First-principles data

## polar Pca2₁ phase of Hf$_{0.5}$Zr$_{0.5}$O$_{2}$ with 6.25 cat.% Sr and 6.25 cat.% W, stress-free, one quasi-random Hf14Zr14Sr2W2O64 cell, uniform polarization reversal with oxygen crossing the cation planes, through Pbcm
r2SCAN+rVV10 results
remark: this method missed its lab check; real films switch at far lower fields
intrinsic coercive field from the maximum slope of the switching path, forward: 16.1 MV/cm
intrinsic E$_{c}$ from the steepest slope of the path (backward): 15.3 MV/cm